Computed values

Task: estimate the r2SCAN+rVV10 result for the (10-11) face of strontium manganese fluoride SrMn2F6 in No. 162 (3.5 Å film).
Answer: electron affinity 2.17 eV

Task: estimate the HSE result for the (111) face of titanium telluride Ti3Te in No. 221 (9.4 Å film).
Answer: theoretical band-gap energy 0.00 eV

Q: What does AM05 give for sodium at the barium position in Ba2GeO4 in No. 139 (1 in 10)?
A: The net spin magnetisation per cell is 0.997 Bohr magnetons and the maximum local spin moment is 0.054 Bohr magnetons.

Q: What does r²SCAN give for CaRh2GeP in No. 107?
A: The density of states within about 0.4 eV of the Fermi energy is 0.467 states/eV per atom.

Task: estimate the HSE result for ordered SrS0.25Te0.125Se0.625 in No. 71.
Answer: theoretical band-gap energy 2.92 eV

Q: What does r2SCAN+rVV10 give for the (110) face of Ta-Mo-Cr compound Ta4MoCr in No. 123 (11.2 Å film)?
A: The surface energy per unit area is 3.03 J/m².

Task: estimate the HSE result for the (100) face of Mg-Zn-Ga compound MgZnGa in No. 12 (11.3 Å film).
Answer: E_vac − EF 3.77 eV

Task: estimate the PET-MAD-S 1.6 (machine-learned potential) result for La4PtSeTe2 in No. 74.
Answer: shear modulus (VRH average) 26.25 GPa, aggregate Young's modulus Y (VRH) 68.52 GPa, ω_max(Γ) of the simulation cell 167.1 cm⁻¹, Poisson's ratio (Hill) 0.305, polycrystalline longitudinal sound velocity 3.607 km s⁻¹ and polycrystalline transverse sound velocity 1.911 km s⁻¹

Q: What does PBEsol+DMFT give for the Fe-Co-Ni compound FeCo2Ni in No. 99?
A: The largest persistent d-electron local moment in the paramagnet is 1.877 Bohr magnetons and the max. instantaneous d moment is 2.425 Bohr magnetons.

Task: estimate the HSE result for a neutral antimony antisite on the scandium site (3-fold site) in Sc3C2Sb in No. 194 (36-atom cell).
Answer: density of states within about 0.4 eV of the Fermi energy 0.296 states/eV per atom

Task: estimate the r²SCAN result for a neutral Zr vacancy in Zr2AgAl2 in P4/mbm (40-atom cell).
Answer: density of states within about 0.4 eV of the Fermi energy 0.511 states/eV per atom

Task: estimate the r2SCAN+D3(BJ) result for the yttrium tantalum selenide YTa15Se8 in No. 107.
Answer: a 6.758 Å and lattice constant c 19.97 Å

Task: estimate the HSE result for the (110) face of ytterbium boride YbB6 in No. 221 (11.6 Å film) (remark: doubtful: it includes the strain energy of another functional's geometry).
Answer: surface energy per unit area 3.36 J/m²

Task: estimate the AM05 result for the Sc-Rh-Pt-Sn compound ScRhPtSn in No. 119.
Answer: density of states within about 0.4 eV of the Fermi energy 0.507 states/eV per atom

Task: estimate the OFR2 result for Co substituting for Ge in Cr3Ge in Pm-3n (1 in 8).
Answer: density of states within about 0.4 eV of the Fermi energy 0.832 states/eV per atom

Q: What does HSE give for the Ti-Ni-Cu compound TiNi5Cu2 in No. 139?
A: The density of states within about 0.2 eV of the Fermi energy is 0.230 states/eV per atom.